First-principles data

With harmonic transition-state theory on optB88-vdW//rev-vdW-DF2, we obtain for SiF₂CH₃(a) → CH₃(a) + SiF₂(a) on the molybdenum (110) surface (remark: the same calculation in rev-vdW-DF2 missed its lab check on barriers) a log10 of the forward rate constant in s⁻¹ (200 °C) of 5.7, a log10 of the forward rate constant in s⁻¹ (300 °C) of 6.8, a log10 of the forward rate constant in s⁻¹ (400 °C) of 7.6 and a log10 of the backward rate constant in s⁻¹ (300 °C, per site at unit coverages) of 6.3.